MACE-MPA-0 (machine-learned potential) run on Ta5MoSi8 (Amm2) finished: Hill shear modulus = 102.4 GPa, Young's modulus (Voigt–Reuss–Hill average) = 262.9 GPa, ω_max(Γ) of the simulation cell = 344.4 cm^-1, mixing energy relative to Mo3Si4 and Ta3Si4 in the I4/mmm structure = -2.548 meV per atom, Voigt-Reuss-Hill Poisson ratio ν_VRH = 0.283, longitudinal sound velocity v_l (polycrystalline) = 5.902 km s⁻¹